{"compound": "tetragonal K2 Sn1 Te4 Zn1", "space_group": "I-42m", "method": "perturbation theory (r²SCAN)", "electronic permittivity, as AMSET was given it": 7.3}
{"compound": "rhombohedral ordered MgTe0.5Se0.5", "space_group": "R3m", "method": "perturbation theory (r²SCAN)", "electronic permittivity, as AMSET was given it": 4.7}